Calculated properties

Within r2SCAN + Landauer transport, the Al-terminated θ-CuAl2(110) / 14.7 O atoms per nm² / Al2-terminated θ-CuAl2(110) junction (listed from the bottom up, close-packed rows parallel) (remark: this method missed its lab check on sharp joins of pure metals; an idealized interface; may not be converged; a lower structure may exist) is found to have an AR of 16.8 fΩ m², an average electron reflection coefficient of 93.8 % and an area-normalized Landauer conductance of 0.05575 ×10¹⁵ S/m². the junction with 4 atomic layers of NaCl-type TiN(001) sandwiched between bcc Mo(110) electrodes (listed from the bottom up, matched at 7:5:7 surface cells, strained by up to 2.6%, each crystal's close-packed rows turned from the last one's by 9° then 9°) was studied in PBEsol + Landauer transport (remark: the same calculation in r2SCAN missed its lab check on sharp joins of pure metals; an idealized interface), where its AR equals 1.66 fΩ m², its average electron reflection coefficient equals 67.5 % and its area-normalized Landauer conductance equals 0.4055 ×10¹⁵ S/m². the Σ29 (423)[11-2] symmetric tilt grain boundary in CsCl-type RuAl was studied in r2SCAN + Landauer transport (remark: this method missed its lab check on pure metals' clean boundaries), where its AR equals 1.07 fΩ m², its average electron reflection coefficient equals 59.7 % and its area-normalized Landauer conductance equals 0.5561 ×10¹⁵ S/m². Within PBEsol + Landauer transport, the niobium–iridium interface formed by joining the bcc Nb(110) and fcc Ir(111) surfaces (listed from the bottom up, matched at 5:6 surface cells, strained by up to 0.6%, each crystal's close-packed rows turned from the last one's by 19°) (remark: the same calculation in r2SCAN missed its lab check; an idealized interface) is found to have an AR of 0.741 fΩ m², a 1 − T̄ for electrons incident from the lower Nb (T̄ = mean transmission probability) of 57.9 %, a ⟨R⟩ for electrons impinging from the top Ir lead of 58.8 % and an area-normalized Landauer conductance of 0.7878 ×10¹⁵ S/m². the asymmetric 61.9° grain boundary (1 -5 5)/(-7 -1 1) (Σ17) in fcc Ir was studied in PBEsol with spin–orbit coupling + Landauer transport (remark: the same calculation in r2SCAN missed its lab check), where its AR equals 0.519 fΩ m², its average electron reflection coefficient equals 49.9 % and its area-normalized Landauer conductance equals 0.9620 ×10¹⁵ S/m². Within r2SCAN + Landauer transport, the Σ9 (114)[1-10] symmetric tilt grain boundary in rock-salt ZrN (remark: this method missed its lab check on pure metals' clean boundaries; may not be converged) is found to have an AR of 3.13 fΩ m², an average electron reflection coefficient of 77.4 % and an area-normalized Landauer conductance of 0.2472 ×10¹⁵ S/m². the bcc Mo(110) / 9 atomic planes of O-terminated monoclinic MoO2(010) / hcp Ru(0001) junction (listed from the bottom up, matched at 23:6:27 surface cells, strained by up to 4%, each crystal's close-packed rows turned from the last one's by 5° then 24°) was studied in PBEsol + Landauer transport (remark: the same calculation in r2SCAN missed its lab check on sharp joins of pure metals; an idealized interface; a layer is distorted or partly rebuilt; its magnetic state is unsure; a lower structure may exist), where its AR equals 3.37 fΩ m², its 1 − T̄ for electrons incident from the lower Mo (T̄ = mean transmission probability) equals 79.1 %, its ⟨R⟩ for electrons impinging from the top Ru lead equals 85.6 % and its area-normalized Landauer conductance equals 0.2445 ×10¹⁵ S/m². Within PBEsol with spin–orbit coupling + Landauer transport, the Ta-terminated rock-salt TaN(111) / Al-terminated θ-CuAl2(110) junction (listed from the bottom up, matched at 7:3 surface cells, strained by up to 1.6%, each crystal's close-packed rows turned from the last one's by 17°) (remark: the same calculation in r2SCAN missed its lab check on sharp joins of pure metals; an idealized interface; may not be converged; a lower structure may exist) is found to have an AR of 2.46 fΩ m², a mean electron reflectivity (incidence from the lower TaN) of 80.7 %, a mean reflection probability, electrons incident from upper CuAl2 of 67.0 % and an area-normalized Landauer conductance of 0.3004 ×10¹⁵ S/m². Within PBEsol + Landauer transport, the (21-31) twin boundary in hcp Re (remark: the same calculation in r2SCAN missed its lab check) is found to have an AR of 1.43 fΩ m², an average electron reflection coefficient of 62.5 % and an area-normalized Landauer conductance of 0.4382 ×10¹⁵ S/m². the N-terminated rock-salt TiN(111) / bcc W(110) junction (listed from the bottom up, matched at 9:10 surface cells, strained by up to 0.9%, close-packed rows parallel) was studied in LAK + Landauer transport (remark: the same calculation in r2SCAN missed its lab check on sharp joins of pure metals; an idealized interface), where its AR equals 1.54 fΩ m², its mean electron reflectivity (incidence from the lower TiN) equals 71.2 %, its ⟨R⟩ for electrons impinging from the top W lead equals 46.5 % and its area-normalized Landauer conductance equals 0.3817 ×10¹⁵ S/m². Within PBEsol + Landauer transport, the fcc Cu(111) / 4 atomic planes of hcp Re(0001) / fcc Cu(111) junction (listed from the bottom up, matched at 16:13:16 surface cells, strained by up to 1.1%, each crystal's close-packed rows turned from the last one's by 14° then 14°, the two leads aligned) (remark: the same calculation in r2SCAN missed its lab check on sharp joins of pure metals; an idealized interface) is found to have an AR of 2.28 fΩ m², an average electron reflection coefficient of 71.8 % and an area-normalized Landauer conductance of 0.3145 ×10¹⁵ S/m². the fcc Cu(111)/TaN(001)/fcc Cu(111) junction with 4 atomic layers of rock-salt TaN (listed from the bottom up, matched at 5:3:5 surface cells, strained by up to 2.8%, each crystal's close-packed rows turned from the last one's by 14° then 14°, the two leads aligned) was studied in LAK + Landauer transport (remark: the same calculation in r2SCAN missed its lab check on sharp joins of pure metals; an idealized interface), where its AR equals 2.67 fΩ m², its average electron reflection coefficient equals 74.8 % and its area-normalized Landauer conductance equals 0.2804 ×10¹⁵ S/m². the Σ11 (113) twin boundary in B20 CoSi was studied in r2SCAN + Landauer transport (remark: this method missed its lab check on pure metals' clean boundaries; sensitive to the cell, as the crystal has few channels; may not be converged), where its AR equals 49.1 fΩ m², its average electron reflection coefficient equals 76.4 % and its area-normalized Landauer conductance equals 0.01555 ×10¹⁵ S/m². the Σ93 (825)[11-2] symmetric tilt grain boundary in fcc Al was studied in LAK + Landauer transport (remark: the same calculation in r2SCAN missed its lab check), where its AR equals 0.371 fΩ m², its average electron reflection coefficient equals 33.7 % and its area-normalized Landauer conductance equals 0.9090 ×10¹⁵ S/m². Within r2SCAN + Landauer transport, the asymmetric 48° grain boundary (0 -1 0)/(3 -2 0) in δ-Ni2Si (remark: this method missed its lab check on pure metals' clean boundaries; may depend on the cell's size; may not be converged) is found to have an AR of 1.68 fΩ m², an electron reflection coefficient R (mean), (0 -1 0) side incidence of 51.4 %, an electron reflection coefficient R (mean), (3 -2 0) side incidence of 53.4 % and an area-normalized Landauer conductance of 0.3113 ×10¹⁵ S/m². Within PBEsol with spin–orbit coupling + Landauer transport, the Σ21 (541)[-111] symmetric tilt grain boundary in CsCl-type IrAl (remark: the same calculation in r2SCAN missed its lab check on pure metals' clean boundaries; may not be converged) is found to have an AR of 9.22 fΩ m², an average electron reflection coefficient of 73.9 % and an area-normalized Landauer conductance of 0.08015 ×10¹⁵ S/m².